Formula	Space group	Case	Theory	Frequency below which heat is carried (50%) [cm-1]	Frequency below which heat is carried (90%) [cm-1]
FeIn(AsO4)2	I-4m2	at 300 K	r²SCAN+U	81	236